DFT results

LiNbO3-type zinc metatitanate [R3c], temperature: 300
functional: Boltzmann equation in PET-MAD, on a structure that the potential relaxed and DFT didn't
mean lattice thermal conductivity at 300 K by the Boltzmann equation in a learned potential: 5.11 W/(m K)
lattice thermal conductivity in its best direction at 300 K by the Boltzmann equation in a learned potential: 5.62 W/(m K)
lattice thermal conductivity in its worst direction at 300 K by the Boltzmann equation in a learned potential: 4.86 W/(m K)
ratio of the best direction's lattice thermal conductivity to the worst's at 300 K by the Boltzmann equation in a learned potential: 1.16
mean lattice thermal conductivity with one isotope of each element at 300 K by the Boltzmann equation in a learned potential: 5.16 W/(m K)
mean width of the phonons, as a share of their frequency, at 300 K by the Boltzmann equation in a learned potential: 3.5 %